DFT-HSE06 predicts that Rb2CaCl2I2 (I4/mmm) (+1% biaxial strain in the (001) plane) has a computed Eg (direct) of 5.139 eV.